DFT results

(0001)-oriented In3Te2 surface (R-3m, #166) | r²SCAN | surface energy: 0.0 J/m²
ZnAlSbTe (R3m, #160) | r²SCAN+rVV10 | density: 4.95 g/cm³ | energy above competing phases: 9 meV/atom | cohesive energy: 3.06 eV/atom